Calculated properties

OFR2 gives MgGaAlO4 (Imma) (constrained to the MgInAlO4 lattice) a computed band gap Eg of 3.17 eV.